Crystal; Symmetry; Theory; Real part of the relative permittivity at 633 nm; Imaginary permittivity ε″ at 633 nm
tetragonal HfRuRh2B; P4/mmm, #123; r2SCAN; 11; 21